r2SCAN+rVV10 with HSE06 band edges run on cubic Au(111)/monoclinic ScAl3N4(010) [wurtzite (11-20)] interface (remark: this method failed a lab check: a barrier's change between two metals on one substrate) finished: Ec − EF at the interface = 2.81 eV, EF − Ev at the interface = 2.23 eV
r2SCAN+rVV10 with HSE06 band edges run on P4132 Ta3Al2C(110) on Fm-3m LiI(110) (remark: this method failed a lab check: a barrier's change between two metals on one substrate) finished: Ec − EF at the interface = 2.73 eV, EF − Ev at the interface = 2.24 eV